DFT results

triclinic C8H6BrN3O2 in P-1, #2 by r2SCAN+D3(BJ) -> longest center-to-vertex distance in the Br coordination polyhedron 1.895 Å
tetragonal GeSe2 in I-42d, #122 by DD-r2SCANH -> calculated energy gap 2.94 eV; vs measured: GeSe2 (amorphous): optical gap = 2.1 eV (298 K)
cubic IrBiSe in P2_13, #198, uniaxial strain ∥ [111]: +1.6% by SevenNet-l3i5 (machine-learned potential) -> volume 21.8 Å³ per atom
Ta4ZnSnC2 in P-6m2 by r2SCAN -> calculated energy gap 0.00 eV
monoclinic ordered In0.375Al0.625P0.125As0.875 in Pm, #6 by PBEsol -> formation enthalpy -0.34 eV per atom
Pd7In in I4/mmm by GFN1-xTB (tight binding) -> volume 15.9 Å³ per atom
VHfS4 in I-4 by BEEF-vdW -> calculated energy gap 0.00 eV
tetragonal LaAuCuGa2 in P4/nmm, #129 by r2SCAN -> formation enthalpy -0.62 eV per atom
hexagonal TiC in P6_3/mmc, #194, external pressure of 4 GPa by PBEsol -> density of states within about 0.2 eV of the Fermi energy 0.255 states/eV per atom, ⟨v_F⟩ 4.379 10⁵ m/s
monoclinic SnSe in P2_1/m, #11 by r2SCAN-L -> calculated energy gap 0.73 eV; vs measured: SnSe (Pnma): band gap = 0.9 eV (approximate)
tetragonal Ir8Ge in I4/mmm, #139 by r2SCAN -> formation enthalpy 0.10 eV per atom
tetragonal Co2NiGa in P4/mmm, #123 by r2SCAN -> minimum optical phonon frequency ω_min at the Γ point (imaginary modes negative) 157.4 cm⁻¹